[r2SCAN] Al0.47Si0.4Sr0.13OxNy glass (N/(N+O) = 0.18) (remark: a learned potential made the glass): E_form = -2.708 eV/atom